Computed values

MoReS4 (P-3m1), at 2 GPa | PBE+D3(BJ) | (V − V_0)/V_0: -3.284 %